First-principles data

compound, space group, system, method, remark, result
ZrSiO4, I41/amd, "Y on Zr's site next to Y on Zr's site, charge -1, spin 1/2, about Cs symmetry", PBEsol on HSE06 geometries, -, total net spin on oxygen atoms 1.04 electrons; total net spin on silicon atoms -0.01 electrons; total net spin on yttrium atoms -0.01 electrons; total net spin on zirconium atoms -0.01 electrons
monoclinic zirconia, "P21/c, #14", "Pd(Zr), -3 charge state, S = 1/2, symmetry close to C1", HSE06, -, total net spin on oxygen atoms 0.20 electrons; total net spin on palladium atoms 0.77 electrons; total net spin on zirconium atoms 0.03 electrons
tetragonal SrTiO3, I4/mcm, "Ru on Ti's site, charge 0, spin 1, about C1 symmetry", DD-PBE0 on HSE06 geometries, some of the distortion may be the host's own, total net spin on oxygen atoms 0.57 electrons; total net spin on ruthenium atoms 1.41 electrons; total net spin on strontium atoms 0.01 electrons; total net spin on titanium atoms 0.02 electrons